DFT results

DFT (PBEsol) predicts that Sc2VC2 (C2/c) (remark: without LO-TO splitting) has a highest optical phonon frequency at Γ of 694 cm^-1.

DFT (PBEsol) predicts that a neutral Au vacancy in MgAuF5 (P-1) (28-atom cell, from the pure elements) has a formation energy E_f of 6.14 eV.